Calculated properties

Na2InH5 [P4/mmm] was studied in DFT-PBEsol, where its mean atomic volume equals 14.4 Å^3/atom. A two-dimensional crystal of Ga4TeSeS2 (uniaxial strain of +1.5% parallel to the shortest primitive vector, no Poisson relaxation) was studied in HSE06+D3(BJ), where its calculated lowest direct bandgap equals 2.443 eV.